Computed values

compound & system & functional & remark & result \\
\hline
the aqueous cleavage of the Si-O bond of Si(OH)3-OAs(OH)2 (a cluster model of arsenic-doped oxide) by F⁻ & 3 further explicit waters, etchant at 1 mol/L, associative path & r2SCAN-D4/SMD//B3LYP-D4 & this method missed its lab check & ΔG of the reactant complex vs. separated reactants (25 °C) -0.7 kJ mol⁻¹; first transition-state free energy referenced to the reactants at infinite separation (silicon–fluorine bond formation, 25 °C) 33.3 kJ mol⁻¹; Gibbs free energy of the intermediate (adduct) relative to the separated reactants at 25 °C 19.5 kJ mol⁻¹; ΔG(isolated reactants → transition state 2) for cleavage of the Si–O bond at 25 °C 30.7 kJ mol⁻¹; G(product complex) − G(separated reactants) at 25 °C 7.3 kJ mol⁻¹ \\
the aqueous oxidation of the Si-Si bond of SiH(SiH3)2-SiH3 (a cluster model of silicon) by H2O2 & 3 further explicit waters, etchant at 1 mol/L, multistep oxidation & r2SCAN-D4/SMD//B3LYP-D4 & this method missed its lab check & ΔG of the reactant complex vs. separated reactants (25 °C) 28.3 kJ mol⁻¹; ΔG(INT) vs. separated reactants (bond intact, 25 °C) 85.3 kJ mol⁻¹; G(TS2) − G(separated reactants) for Si–O bond making, Si–Si and O–O bond breaking and H transfer at 25 °C 86.1 kJ mol⁻¹; G(product complex) − G(separated reactants) at 25 °C -438.8 kJ mol⁻¹ \\
the aqueous cleavage of the Si-O bond of Si(OH)3-OSi(OH)3 (a cluster model of SiO2) by H2O2 (keeping its O-O bond) & 3 further explicit waters, etchant at 1 mol/L, associative path & ωB97M-V/SMD//B3LYP-D4 & this method missed its lab check & ΔG of the reactant complex vs. separated reactants (25 °C) 10.4 kJ mol⁻¹; ΔG_TS1 referenced to the separate reactants (Si–O bond making and H transfer, T = 25 °C) 74.7 kJ mol⁻¹; Gibbs energy change from the separated reactants to the first intermediate (adduct) at 25 °C 69.2 kJ mol⁻¹; TS2 free energy referenced to the free reactants (H-transfer step, T = 25 °C) 75.2 kJ mol⁻¹; relative free energy at 25 °C of the adduct formed as the second intermediate, with the sum of the isolated reactants set to zero 75.0 kJ mol⁻¹; Gibbs energy ΔG of the Si–O bond-breaking transition state TS3 at 25 °C referenced to infinitely separated reactants 75.2 kJ mol⁻¹ \\
hydrolysis in aqueous acid (H₃O⁺) of the phosphorus–oxygen bond of PO(OH)₂-OSi(OH)₃ (a cluster representing phosphorus-doped silica glass) & associative pathway, 3 additional explicit waters, etchant concentration 1 mol/L & ωB97M-V/SMD//B3LYP-D4 & this method missed its lab check; probably too high, as the hydronium must stay beside the bond & ΔG of the reactant complex vs. separated reactants (25 °C) 12.2 kJ mol⁻¹; Gibbs free energy of the intermediate (adduct) relative to the separated reactants at 25 °C 110.4 kJ mol⁻¹; ΔG(TS2, P–O cleavage + 2 H transfers) vs. separated reactants at 25 °C 123.3 kJ mol⁻¹; G(product complex) − G(separated reactants) at 25 °C 19.6 kJ mol⁻¹ \\
Si–O bond cleavage in SiF₃-OSi(OH)₃ (a cluster model of SiO₂) by HF₂⁻ in aqueous solution & associative pathway, 3 additional explicit waters, etchant concentration 1 mol/L & PBE0-D3(BJ)/SMD//B3LYP-D4 & this method missed its lab check & ΔG of the reactant complex vs. separated reactants (25 °C) 0.2 kJ mol⁻¹; ΔG_TS1 referenced to the separate reactants (Si–F bond making and H transfer, T = 25 °C) 10.6 kJ mol⁻¹; Gibbs energy change from the separated reactants to the first intermediate (adduct) at 25 °C -32.8 kJ mol⁻¹; Gibbs free energy of TS2 (Si–F bond formation with H transfer) relative to the separated reactants at 25 °C 0.7 kJ mol⁻¹; relative free energy at 25 °C of the adduct formed as the second intermediate, with the sum of the isolated reactants set to zero -19.2 kJ mol⁻¹; relative free energy ΔG of the adduct INT3 at 25 °C with the separated reactants as reference -33.6 kJ mol⁻¹ \\
aqueous cleavage of the Y-O bond of Y(OH)2(H2O)-OSi(OH)3 (a cluster model of a silicate of Y) by water & neat H₂O, hydrolytic route, 3 added explicit H₂O & LC-ωPBE-D3(BJ)/SMD//B3LYP-D4 & this method missed its lab check; includes the metal's uptake of water; the metal may hold too few waters; forms with a further bridge, which can be much lower, were left out & ΔG of the reactant complex vs. separated reactants (25 °C) -39.6 kJ mol⁻¹; free energy change from the separate reactants to the Y-O bond-breaking transition state at 25 °C 5.9 kJ mol⁻¹; G(product complex) − G(separated reactants) at 25 °C -22.8 kJ mol⁻¹ \\
aqueous-phase HCl attack that cleaves the Hf–O bond of the Hf-silicate model cluster Hf(OH)₃-OSi(OH)₃ & 3 more waters included explicitly, 1 mol dm⁻³ etchant with its components already associated, metal first takes up the new ligand & r2SCAN-D4/SMD//B3LYP-D4 & this method missed its lab check; includes the metal's uptake of water; the metal may hold too few waters; forms with a further bridge, which can be much lower, were left out & ΔG of the reactant complex vs. separated reactants (25 °C) -81.5 kJ mol⁻¹; first transition-state free energy referenced to the reactants at infinite separation (hafnium–chlorine bond formation, 25 °C) -39.0 kJ mol⁻¹; Gibbs free energy at 25 °C of intermediate Int1 (after the metal binds a new ligand other than water, before bond cleavage) referenced to the infinitely separated reactants -70.8 kJ mol⁻¹; G_rel of the 2nd TS (2 H transfers, T = 25 °C, zero at isolated reactants) -35.9 kJ mol⁻¹; ΔG of the second intermediate vs. separated reactants (bond intact, new ligand other than H2O on the metal, 25 °C) -36.8 kJ mol⁻¹; G(product complex) − G(separated reactants) at 25 °C -50.3 kJ mol⁻¹ \\
breaking of the silicon–silicon bond in Si(SiH₃)F₂-SiH₃ (a molecular model of silicon) by the F⁻ anion with the NH₄⁺ cation in water & with 3 extra water molecules treated explicitly, 1 mol L⁻¹ preassembled etchant, via an associative pathway & ωB97M-V/C-PCM//B3LYP-D4 & this method missed its lab check & ΔG of the reactant complex vs. separated reactants (25 °C) 24.0 kJ mol⁻¹; Gibbs energy change from the separated reactants to the first intermediate (adduct) at 25 °C -11.4 kJ mol⁻¹; Gibbs energy of the second transition state relative to the separated reactants (Si-O forms and Si-Si breaks, 25 °C) 48.7 kJ/mol; second-intermediate free energy referenced to the free reactants (bond broken, entering group bonded to the centre, 25 °C) 44.1 kJ mol⁻¹; G(product complex) − G(separated reactants) at 25 °C -133.4 kJ mol⁻¹ \\
Si–O bond cleavage in Si(CH₃)₃-OSi(OH)₃ (silylated oxide or low-k film cluster model) by NH₂O⁻ in aqueous solution & associative pathway, 3 additional explicit waters, etchant concentration 1 mol/L & r2SCAN-D4/SMD//B3LYP-D4 & this method missed its lab check & ΔG of the reactant complex vs. separated reactants (25 °C) -28.7 kJ mol⁻¹; first transition-state free energy referenced to the reactants at infinite separation (silicon–oxygen bond formation, 25 °C) 68.8 kJ mol⁻¹; Gibbs free energy of the intermediate (adduct) relative to the separated reactants at 25 °C 48.9 kJ mol⁻¹; ΔG(isolated reactants → transition state 2) for cleavage of the Si–O bond at 25 °C 64.1 kJ mol⁻¹; G(product complex) − G(separated reactants) at 25 °C 7.7 kJ mol⁻¹ \\
H₃PO₄-assisted hydrolysis of the Si–N bond in the SiCN cluster model Si(CH₃)(OH)₂-NHSiH₃ in aqueous solution & associative pathway, 3 additional explicit waters, etchant concentration 1 mol/L & r2SCAN-D4/SMD//B3LYP-D4 & this method missed its lab check & ΔG of the reactant complex vs. separated reactants (25 °C) 7.0 kJ mol⁻¹; first transition-state free energy referenced to the reactants at infinite separation (silicon–oxygen bond formation, 25 °C) 40.4 kJ mol⁻¹; Gibbs free energy of the intermediate (adduct) relative to the separated reactants at 25 °C 29.6 kJ mol⁻¹; ΔG‡ of the second TS (Si–N scission with H transfer, 25 °C) measured from the separated reactants 30.8 kJ mol⁻¹; G(product complex) − G(separated reactants) at 25 °C -27.1 kJ mol⁻¹ \\
aq. HO₂⁻ oxidation of SiH₂(OH)-SiH₂F (Si-Si bond, Si cluster model) & 3 extra explicit H2O, [etchant] = 1 M, multistep oxidation pathway & ωB97M-V/SMD//B3LYP-D4 & this method missed its lab check & ΔG of the reactant complex vs. separated reactants (25 °C) -18.8 kJ mol⁻¹; first transition-state Gibbs energy referenced to infinitely separated reactants (silicon–oxygen bond formation and 2 hydrogen transfers, 25 °C) 3.0 kJ mol⁻¹; ΔG(INT) vs. separated reactants (bond intact, 25 °C) -37.5 kJ mol⁻¹; Gibbs free energy of TS2 (Si–O bond formation, Si–Si and O–O bond cleavage, 3 H transfers) relative to the separated reactants at 25 °C -9.7 kJ mol⁻¹; G(product complex) − G(separated reactants) at 25 °C -600.4 kJ mol⁻¹ \\
oxidative attack of CH3C(O)OOH on the Ge–H bond of the SiGe model cluster GeH(SiH₃)₂-H in aqueous solution & extra explicit H2O: 3, etchant: 1 mol/L, mechanism: one-step oxidation & PBE0-D3(BJ)/SMD//B3LYP-D4 & this method missed its lab check & ΔG of the reactant complex vs. separated reactants (25 °C) 22.9 kJ mol⁻¹; transition-state free energy at 25 °C referenced to infinitely separated reactants (Ge–O and H–O bonds formed, Ge–H and O–O bonds broken, 2 H transferred) 101.7 kJ mol⁻¹; G(product complex) − G(separated reactants) at 25 °C -331.5 kJ mol⁻¹ \\